Computed values

free-standing HfO$_2$ slab (parent phase: monoclinic P21/c, orientation: (001), cation layers: 7), zero adsorbate coverage | PBEsol in Quantum ESPRESSO on r2SCAN+rVV10 geometries (remark: not checked against measurements) | surface energy γ (mean of both faces): 1.69 J m⁻²
elementary step SiH$_4$* → SiH$_3$* + H* on O-covered Ru(0001) with 7.9 preadsorbed O atoms per nm², A = 1.02 nm² | harmonic transition-state theory on RPBE//rev-vdW-DF2 | 300 °C reverse rate constant per site at unit coverages, log10(k/s⁻¹): 12.3 | log10 γ (reaction probability per gas-phase collision with the surface, no blocking by the layer, 300 °C): 0.0